Simulation summary

crystal; symmetry; theory; result; lab value
AlGaSb₂; P4̄m2, No. 115; r²SCAN+rVV10; "volumetric mass density 4.90 g/cm3; formation energy ΔEcp relative to the most competing phases 4 meV atom⁻¹; cohesive energy Ec 3.31 eV/atom"; -
CoFeAs₂; P2₁/m, No. 11; r2SCAN; "volumetric mass density 8.15 g/cm3; formation energy ΔEcp relative to the most competing phases 100 meV atom⁻¹; cohesive energy Ec 3.92 eV/atom; density of states at the Fermi level 0.40 per eV per atom"; -
Cs₃SbO₄; Pmmn, No. 59; r2SCAN; "volumetric mass density 4.75 g/cm3; formation energy ΔEcp relative to the most competing phases 7 meV atom⁻¹; cohesive energy Ec 3.70 eV/atom"; -
AlGa₇Be₃I₁₆; P1, No. 1; r2SCAN; "volumetric mass density 4.16 g/cm3; formation energy ΔEcp relative to the most competing phases 58 meV atom⁻¹; cohesive energy Ec 2.53 eV/atom"; -
CuBiTeSe; P6₃mc, No. 186; r²SCAN+rVV10; "volumetric mass density 7.57 g/cm3; formation energy ΔEcp relative to the most competing phases 60 meV atom⁻¹; cohesive energy Ec 3.18 eV/atom"; -
Li2BaO2; Pnma; r2SCAN; "volumetric mass density 4.86 g/cm3; formation energy ΔEcp relative to the most competing phases 83 meV atom⁻¹; cohesive energy Ec 4.39 eV/atom"; -
MoCuBa₂O₆; I4/mmm, No. 139; r²SCAN+U; "volumetric mass density 6.57 g/cm3; formation energy ΔEcp relative to the most competing phases 17 meV atom⁻¹"; -
WMgO₄; F4̄3m, No. 216; rev-vdW-DF2; "volumetric mass density 2.83 g/cm3; formation energy ΔEcp relative to the most competing phases 126 meV atom⁻¹"; WMgO4 (monoclinic, P2/c): density 6.8 g/cm³
CuTiGe₂; P3̄m1, No. 164; r2SCAN; "volumetric mass density 6.49 g/cm3; formation energy ΔEcp relative to the most competing phases 237 meV atom⁻¹; cohesive energy Ec 4.20 eV/atom; density of states at the Fermi level 0.62 per eV per atom"; -
InPt₂Y₂Gd₃; I4̄2m, No. 121; r2SCAN; "volumetric mass density 9.07 g/cm3; formation energy ΔEcp relative to the most competing phases 8 meV atom⁻¹; cohesive energy Ec 5.13 eV/atom; density of states at the Fermi level 0.78 per eV per atom"; -
Li₂NH; Cmcm, No. 63; r²SCAN+rVV10; "volumetric mass density 1.58 g/cm3; formation energy ΔEcp relative to the most competing phases -19 meV atom⁻¹; cohesive energy Ec 3.20 eV/atom"; Li2NH (anti-fluorite, Fm-3m): density 1.48 g/cm³
Ce₄Li₂N₄S₃; R3m, No. 160; r²SCAN+rVV10; "volumetric mass density 5.47 g/cm3; formation energy ΔEcp relative to the most competing phases 28 meV atom⁻¹; cohesive energy Ec 5.63 eV/atom"; -
InMo₂Ta₇; Cmcm, No. 63; r²SCAN+rVV10; "volumetric mass density 14.55 g/cm3; cohesive energy Ec 7.36 eV/atom; density of states at the Fermi level 0.82 per eV per atom"; -
NiEuSi₂; Cmcm, No. 63; r2SCAN; "volumetric mass density 6.45 g/cm3; formation energy ΔEcp relative to the most competing phases -24 meV atom⁻¹; cohesive energy Ec 4.74 eV/atom; density of states at the Fermi level 0.57 per eV per atom"; -
PdMgCa; Pnma, No. 62; r2SCAN; "volumetric mass density 4.23 g/cm3; formation energy ΔEcp relative to the most competing phases -22 meV atom⁻¹; cohesive energy Ec 3.23 eV/atom; density of states at the Fermi level 0.40 per eV per atom"; -
NpTe₂; P4/nmm, No. 129; r2SCAN; "volumetric mass density 8.91 g/cm3; formation energy ΔEcp relative to the most competing phases -23 meV atom⁻¹; cohesive energy Ec 4.22 eV/atom; density of states at the Fermi level 0.21 per eV per atom"; -
LiSi₂N₃; Cmc2₁, No. 36; r2SCAN; "volumetric mass density 3.00 g/cm3; formation energy ΔEcp relative to the most competing phases -108 meV atom⁻¹; cohesive energy Ec 5.54 eV/atom"; -
KZnP; P63/mmc; r²SCAN+rVV10; "volumetric mass density 3.16 g/cm3; formation energy ΔEcp relative to the most competing phases -103 meV atom⁻¹; cohesive energy Ec 2.64 eV/atom"; -
Cu₃TlSe₂; C2/m, No. 12; r²SCAN+rVV10; "volumetric mass density 7.99 g/cm3; formation energy ΔEcp relative to the most competing phases 24 meV atom⁻¹; cohesive energy Ec 3.59 eV/atom"; -
Os₃ErB₂; P6/mmm, No. 191; r2SCAN; "volumetric mass density 15.93 g/cm3; formation energy ΔEcp relative to the most competing phases 63 meV atom⁻¹; density of states at the Fermi level 0.44 per eV per atom"; -
SnS₂; P6₃/mmc, No. 194; r²SCAN+rVV10; "volumetric mass density 3.92 g/cm3; formation energy ΔEcp relative to the most competing phases 26 meV atom⁻¹; cohesive energy Ec 3.70 eV/atom"; "SnS2 (P-3m1): cohesive energy 3.49 eV per atom (heats of formation); SnS2 (berndtite, P-3m1): density 4.5 g/cm³ (synthetic)"
K3TaS4; Pnma; r²SCAN+rVV10; "volumetric mass density 3.09 g/cm3; formation energy ΔEcp relative to the most competing phases -197 meV atom⁻¹; cohesive energy Ec 4.41 eV/atom"; -
Ag₂Si₂O₅; Pc, No. 7; r2SCAN; "volumetric mass density 4.61 g/cm3; cohesive energy Ec 5.28 eV/atom"; -
Bi₂Pt₆P; I4/mmm, No. 139; r2SCAN; "volumetric mass density 16.50 g/cm3; formation energy ΔEcp relative to the most competing phases 33 meV atom⁻¹; cohesive energy Ec 4.93 eV/atom; density of states at the Fermi level 0.47 per eV per atom"; -